{"compound": "CoAl3", "space_group": "R-3m", "method": "DFT-PBE", "volumetric mass density [g/cm3]": 4.038, "average nearest-neighbor distance [angstrom]": 2.543, "length of lattice vector a [angstrom]": 2.833, "c-axis length [angstrom]": 24.83, "mean Co-site bond distance (CN = 6) [angstrom]": 2.447}
{"compound": "SnGeSi₂O₈", "space_group": "Pmmm, #47", "method": "vdW-DF-cx", "remark": "doubtful: it includes the strain energy of another functional's geometry", "E_f [eV atom⁻¹]": -2.06}